Task: estimate the DFT (LDA) result for polar orthorhombic (Pca21) HfO2 with S on 6.25% of the anion sites (stress-free, Hf32O60S4 cell) (remark: not checked against measurements).
Answer: mean optical permittivity 5.66

Task: estimate the DFT-HSE06 result for the P21/c monoclinic phase of ZrO₂ with Ho dopants at 18.8% of cation sites and charge-neutralizing O vacancies at 4.69% of sites (fully relaxed Zr₂₆Ho₆O₆₁ supercell, one special quasi-random structure) (remark: not checked against measurements).
Answer: mean optical permittivity 4.30

Task: estimate the DFT (LDA) result for the tetragonal (P42/nmc) phase of ZrO₂ with cation-site Sc on 6.25% of cation sites and anion-site Cl on 3.12% of anion sites (fully relaxed Zr₃₀Sc₂O₆₂Cl₂ supercell, one special quasi-random structure) (remark: not checked against measurements; the tetragonal cell is distorted, and is tetragonal only on average).
Answer: mean optical permittivity 5.55

Task: estimate the DFT-HSE06 result for Hf₀.₅Zr₀.₅O₂ (polar orthorhombic Pca2₁) doped with Tm on 6.25% of the cation sublattice and charge-balanced by vacancies on 1.56% of O sites (fully relaxed Hf₁₅Zr₁₅Tm₂O₆₃ supercell, one special quasi-random structure) (remark: not checked against measurements).
Answer: mean optical permittivity 4.48

Q: What does DFT-HSE06 give for polar orthorhombic (Pca21) HfO2 with Ca on 6.25% of the cation sites and Ta on 12.5% of the cation sites (stress-free, one quasi-random Hf26Ta4Ca2O64 cell) (remark: not checked against measurements)?
A: The mean optical permittivity is 4.46.

Q: What does r2SCAN+rVV10 give for Hf₀.₂₅Zr₀.₇₅O₂ (polar orthorhombic Pca2₁) doped with Mg on 3.12% of the cation sublattice and charge-balanced by vacancies on 1.56% of O sites (fully relaxed Zr₂₄Hf₇MgO₆₃ supercell, one special quasi-random structure) (remark: not checked against measurements)?
A: The mean optical permittivity is 4.91.

Task: estimate the DFT-HSE06 result for polar orthorhombic (Pca21) Hf₀.₅Zr₀.₅O₂ with Sc on 3.12% of the cation sites and H on 1.56% of the anion sites (fully relaxed Zr₁₆Hf₁₅ScO₆₃H supercell, one special quasi-random structure) (remark: not checked against measurements).
Answer: mean optical permittivity 4.56

Task: estimate the r2SCAN+rVV10 result for Zn,W-codoped polar orthorhombic Hf₀.₅Zr₀.₅O₂ (Pca2₁) with 6.25% Zn and 6.25% W on the cation sites (fully relaxed Hf₁₄Zr₁₄Zn₂W₂O₆₄ supercell, one special quasi-random structure) (remark: not checked against measurements).
Answer: mean optical permittivity 5.03

Task: estimate the DFT-r2SCAN result for Hf₀.₅Zr₀.₅O₂ (polar orthorhombic Pca2₁) doped with Tb on 18.8% of the cation sublattice and charge-balanced by vacancies on 4.69% of O sites (fully relaxed Hf₁₃Zr₁₃Tb₆O₆₁ supercell, one special quasi-random structure) (remark: not checked against measurements; the polar phase is strongly distorted; a more distorted form of the stress-free polar phase is lower).
Answer: mean optical permittivity 4.67

Q: What does DFT (LDA) give for ZrO₂ (polar orthorhombic Pca2₁) doped with Tm on 6.25% of the cation sublattice and charge-balanced by vacancies on 1.56% of O sites (fully relaxed Zr₃₀Tm₂O₆₃ supercell, one special quasi-random structure) (remark: not checked against measurements)?
A: The mean optical permittivity is 5.41.

Q: What does r2SCAN+rVV10 give for tetragonal ZrO₂ (P42/nmc) with anion-sublattice substitution of 1.56% N and 1.56% Cl (unstrained Zr₃₂O₆₂NCl supercell) (remark: not checked against measurements; the tetragonal cell is distorted, and is tetragonal only on average)?
A: The mean optical permittivity is 5.13.

Task: estimate the DFT-HSE06 result for P21/c ZrO₂ with 6.25% of the cations replaced by Y and 3.12% by Mo (fully relaxed Zr₂₉Y₂MoO₆₄ supercell, one special quasi-random structure) (remark: not checked against measurements).
Answer: mean optical permittivity 4.54

Q: What does r2SCAN+rVV10 give for Hf₀.₅Zr₀.₅O₂ in the monoclinic P21/c phase, Y substituting on 6.25% of cation sites and Cl on 3.12% of anion sites (fully relaxed Hf₁₅Zr₁₅Y₂O₆₂Cl₂ supercell, one special quasi-random structure) (remark: not checked against measurements)?
A: The mean optical permittivity is 4.77.

Task: estimate the DFT-r2SCAN result for Ho-doped tetragonal (P42/nmc) Hf₀.₅Zr₀.₅O₂ with Ho on 12.5% of cation sites and compensating vacancies on 3.12% of O sites (fully relaxed Hf₁₄Zr₁₄Ho₄O₆₂ supercell, one special quasi-random structure) (remark: not checked against measurements; the tetragonal cell is distorted, and is tetragonal only on average).
Answer: mean optical permittivity 4.78

Task: estimate the DFT-PBEsol result for titanium-doped Hf₀.₂₅Zr₀.₇₅O₂, monoclinic P21/c polymorph, 6.25% cation-site doping (fully relaxed Zr₂₃Hf₇Ti₂O₆₄ supercell, one special quasi-random structure) (remark: not checked against measurements).
Answer: mean optical permittivity 5.35

Task: estimate the DFT (LDA) result for P42/nmc HfO₂ containing 12.5 cation% La, 6.25 cation% Si and compensating vacancies on 3.12% of O sites (fully relaxed Hf₂₆La₄Si₂O₆₂ supercell, one special quasi-random structure) (remark: not checked against measurements; the tetragonal cell is distorted, and is tetragonal only on average).
Answer: mean optical permittivity 4.95